Simulation summary

Compound	System	Functional	Remark	E_seg at the most favorable segregation site, relative to a substitutional site in bulk Ru (negative if bound) [eV]
silicon at the (11-24)[1-100] symmetric tilt grain boundary in hcp ruthenium	Γ = 1/0.65 atoms/nm²	RPBE	the same calculation in r2SCAN missed its lab check	-1.13